Au5Ag4In6 (space group Cm), Pb at the Ag position (Pb(Ag)) (site 3 of 4), 1/12 substitution / HSE06 / density of states within about 0.4 eV of the Fermi level 0.312 states/eV per atom
orthorhombic LaTiO3 (space group Pnma) / r²SCAN / density of states within about 0.4 eV of the Fermi level 0.480 states/eV per atom
WIr2In (space group P4/mmm), Ag at the In position (Ag(In)), 1/8 substitution / r²SCAN / density of states within about 0.4 eV of the Fermi level 0.461 states/eV per atom
Ti4C2AsP (space group P-6m2), neutral Ti vacancy (site 2 of 2), 32-atom cell / r²SCAN / density of states within about 0.4 eV of the Fermi level 0.473 states/eV per atom